r²SCAN run on DyGaPd (Pnma) finished: Dy 5d PDOS per atom integrated over occupied states = 2.0, occupied Dy 5d band centre relative to E_F = -2.53 eV, Pd 4d PDOS per atom integrated over occupied states = 9.2, occupied Pd 4d band centre relative to E_F = -3.60 eV, Ga 4s PDOS per atom integrated over occupied states = 1.2, occupied Ga 4s band centre relative to E_F = -6.64 eV